LAK on r2SCAN geometries predicts that a Ga atom (neighbours O at 1.83, 1.84, 1.84 and 1.92 Å; nearest metal Zn at 3.16 Å; 2.75 Å from the defect) at interstitial H (charge 0; as H on metal; nearest metals Zn at 1.8 Å, Ga at 2.7 Å, Zn at 2.8 Å, Ga at 3.1 Å and Ga at 3.2 Å) in InGaZnO4 quenched into the amorphous state at 3 K ps⁻¹ (remark: a learned potential made the glass; this form is never the stable one in HSE06) has an integrated s spin density within the atom's PAW sphere of -0.001 electrons, a p contribution to the atom's net spin in its projector augmented-wave (PAW) sphere of -0.002 electrons and an on-site d spin population (PAW sphere) of 0.000 electrons.